First-principles data

rev-vdW-DF2 predicts that the reaction RuF5* → RuF4* + F* on Ru/Si-terminated CsCl-type RuSi(110) precovered with 3.1 N(CH3)2 per nm² (0.97 nm² cell) (remark: the saddle has no imaginary mode on a rigid slab) has a Ru–F distance in the transition state, breaking bond of 2.96 Å, a net Bader charge on the adsorbate in the activated complex of -2.29 e and a ZPVE correction to the forward barrier height of -0.01 eV.